First-principles data

- fluorinated wurtzite-phase ZnO(101̄0) carrying 11.9 F/nm², surface Zn atom (bonded to F and 2 O, and to Cl of the adsorbate; 1.0 Å below the adsorbate-free surface's top heavy atom) beside reacted SiCl4 (split into Cl3Si (on O) and Cl (on Zn)), adsorbed at a surface density of 0.75 × 10¹⁴ per cm²: r2SCAN ΔSCF on r2SCAN+rVV10 geometries (remark: its lab check passed, but had no case like this; the surface is metastable, as it has a lower form; other products may be lower) binding energy offset of the zinc 2p3/2 photoemission peak from the substrate's own peak 0.71 eV, initial-state part of BE(Zn 2p3/2) − BE(substrate Zn 2p3/2) 0.21 eV, final-state (screening) contribution to the Zn 2p3/2 binding energy shift from the substrate line 0.50 eV